Calculated properties

crystal & space group & system & method & remark & Debye temperature from elastic constants [K] & observed \\
\hline
GdPt3 & Pm-3m & - & PBEsol & - & 272.9 & - \\
Ag2Cl & P-3m1 & - & revPBE+D3(BJ) & - & 204.2 & - \\
AlInO3 (aluminum indium oxide) & R-3 & - & PBEsol & - & 592.4 & - \\
wurtzite GaP & P63mc & - & PBEsol & - & 421.4 & GaP (cubic, F-43m): Debye temperature 460 K \\
In2GaAl3As6 & P3m1 & - & PBE & - & 304.3 & - \\
ordered Cd0.5Hg0.25Zn0.25Te & P3m1 & ordering with P3m1 symmetry, 30% of pairs unlike & SevenNet-l3i5 (machine-learned potential) & - & 148.7 & - \\
Al4P3N & Amm2 & - & LDA & doubtful & 576.5 & - \\
ordered InP0.8As0.2 & Cm & - & PET-OMAD-S (machine-learned potential) & - & 277.8 & - \\